Calculated properties

Y2ZrC2 [P-3m1] / r2SCAN+rVV10 / rigidity modulus: 49 GPa / elastic modulus (E): 125 GPa
Si39C41 [P1] / r²SCAN / rigidity modulus: 204 GPa / elastic modulus (E): 472 GPa
NaSrBi6 [Fm-3m] / r2SCAN+rVV10 / rigidity modulus: 11 GPa / elastic modulus (E): 32 GPa
Ag6(SO4)(SeO4)F2 [F-43m] / r2SCAN+rVV10 / rigidity modulus: 9 GPa / elastic modulus (E): 26 GPa
MnFeCoSi [F-43m] / r²SCAN / rigidity modulus: 131 GPa / elastic modulus (E): 333 GPa
BaAuC8 [C2/m] / r2SCAN+rVV10 / rigidity modulus: 74 GPa / elastic modulus (E): 184 GPa
GeAs2Se4 [P4_2/m] / r2SCAN+rVV10 / rigidity modulus: 6 GPa / elastic modulus (E): 16 GPa
Tl23Cu7AuTcBr48 [P-1] / r2SCAN+U+rVV10 / rigidity modulus: 8 GPa / elastic modulus (E): 21 GPa
Ru2Pt [R-3m] / r²SCAN / rigidity modulus: 132 GPa / elastic modulus (E): 347 GPa
aluminium titanate [C2/c] / r²SCAN / rigidity modulus: 129 GPa / elastic modulus (E): 326 GPa [experiment: Al2TiO5 (Cmcm): Young's modulus 17 GPa (ceramic)]
LiY7Ni7TiF40 [P1] / r2SCAN+U / rigidity modulus: 30 GPa / elastic modulus (E): 77 GPa
CrVO4-type vanadium(III) orthophosphate [Cmcm] / r²SCAN / rigidity modulus: 70 GPa / elastic modulus (E): 175 GPa
MnInO(BO3) [Pnma] / r2SCAN+U / rigidity modulus: 53 GPa / elastic modulus (E): 141 GPa
ZnHfO3 [R3c] / r²SCAN / rigidity modulus: 83 GPa / elastic modulus (E): 217 GPa
LiTi2Ta6Nb10C15S6 [P31m] / r²SCAN / rigidity modulus: 84 GPa / elastic modulus (E): 207 GPa
Yb2ScTaO6 [R3] / r²SCAN / rigidity modulus: 62 GPa / elastic modulus (E): 164 GPa
LiSrCu7Mn3Ge4Se16 [P1] / r²SCAN / rigidity modulus: 18 GPa / elastic modulus (E): 49 GPa
Ge2MoO6 [C2/m] / r2SCAN+rVV10 / rigidity modulus: 131 GPa / elastic modulus (E): 335 GPa
MoTe6O6F30 [P-1] / r2SCAN+rVV10 / rigidity modulus: 13 GPa / elastic modulus (E): 31 GPa
Zr5Ge2 [C2/c] / r²SCAN / rigidity modulus: 46 GPa / elastic modulus (E): 122 GPa
CaMgZr2N4 [R3m] / r²SCAN / rigidity modulus: 73 GPa / elastic modulus (E): 191 GPa
GeAsS3F [C2/m] / r2SCAN+rVV10 / rigidity modulus: 11 GPa / elastic modulus (E): 29 GPa
Ni16Ge15Sb [Pm] / r²SCAN / rigidity modulus: 60 GPa / elastic modulus (E): 157 GPa
RbNi9CuZn8Te2 [I-4m2] / r²SCAN / rigidity modulus: 36 GPa / elastic modulus (E): 92 GPa
rhodium monogermanide [P2_1/c] / r²SCAN / rigidity modulus: 81 GPa / elastic modulus (E): 209 GPa
Na2Hf(BO3)2 [R-3] / r2SCAN+rVV10 / rigidity modulus: 47 GPa / elastic modulus (E): 120 GPa
SrGa2Si2O8 [P21/c] / r²SCAN / rigidity modulus: 35 GPa / elastic modulus (E): 92 GPa
Sc3RhS6 [C2/c] / r2SCAN+rVV10 / rigidity modulus: 39 GPa / elastic modulus (E): 98 GPa
AcAs [Fm-3m] / r²SCAN / rigidity modulus: 41 GPa / elastic modulus (E): 101 GPa
Ba2(O2)5 [C2/m] / r2SCAN+rVV10 / rigidity modulus: 10 GPa / elastic modulus (E): 27 GPa
ZnFe3N4 [P-43m] / r²SCAN / rigidity modulus: 52 GPa / elastic modulus (E): 142 GPa
Li7Hf14N18 [C2/m] / r²SCAN / rigidity modulus: 135 GPa / elastic modulus (E): 328 GPa